crystal & space group & system & functional & remark & result & experimental value \\
\hline
cubic Hf1 Mg1 Ni1 Zn1 & F$\bar{4}$3m & - & hybrid DFT (HSE06) & - & bulk modulus 110 GPa & - \\
tetragonal Ru1 Si2 Y1 Zn1 & I$\bar{4}$m2 & - & AM05 & - & volume 16.1 Å³/atom & - \\
CrAu3 & Pm-3m & - & r²SCAN-L & - & density of states within about 0.2 eV of the Fermi level 0.372 states/eV per atom; mean Fermi velocity 6.289 10⁵ m/s; spin polarisation near the Fermi level -8.80 %; largest spin moment on one atom 3.935 μB & - \\
MgSiSe3 & R-3 & - & rMS-RPBEl & - & volume 21.6 Å³/atom & - \\
wurtzite CdO & P63mc & +2% uniaxial strain along [1-100] & hybrid DFT (HSE06) & - & calculated band gap 0.87 eV & unstrained CdO (rocksalt, Fm-3m): band gap 0.84 eV (300 K, indirect) \\
cubic silicon monotelluride & F$\bar{4}$3m & - & RPA@r²SCAN & - & energy relative to the Cmc21 structure 760.0 meV/atom & - \\
tetragonal B1 In1 Sb2 & P$\bar{4}$m2 & - & DFT (LDA) & - & calculated band gap 0.00 eV & - \\
orthorhombic Ir2 Mn1 & Cmmm & uniaxial [010] strain of +1.2% & DFT (PBEsol) & - & calculated band gap 0.00 eV & - \\
AgCN & R3m & - & QSGW & - & calculated band gap 6.99 eV & - \\
tetragonal Cu2 Mg1 S4 Si1 & I$\bar{4}$2m & - & DFT (r2SCAN) & - & static permittivity 8.2 & - \\
tetragonal indium bismuthide & P4/nmm & biaxially strained by +2.4% in the (001) plane & hybrid DFT (HSE06) & without LO-TO splitting & top optical phonon 120 cm-1 & - \\
monoclinic C4 Ge1 Si6 Sn1 & Cm & - & DFT (LDA) & - & volume 14.2 Å³/atom & - \\
cubic H6 La1 Na1 Ru1 & F$\bar{4}$3m & [001], [110] shear strain component = +6.75% & HISS & - & calculated band gap 4.32 eV & - \\
tetragonal Al1 N2 Sc1 & P$\bar{4}$m2 & biaxially strained by -1% in the (110) plane & PBEsol on HSE06 bands with spin–orbit coupling & doubtful & electron mobility at 300 K (mean over directions) 334.8 cm²/(V s); electron mobility at 300 K (in the strained plane, on average) 328.1 cm²/(V s); electron mobility at 300 K (normal to the strained plane) 348.2 cm²/(V s) & - \\
cubic Ir3 Ru1 Sr8 & Pm$\bar{3}$m & - & TM & - & energy of formation 0.28 eV/atom & - \\
monoclinic PZO & P2$_{1}$/m & at a pressure of 8 GPa & DD-RSH-CAM & - & calculated band gap 4.28 eV & - \\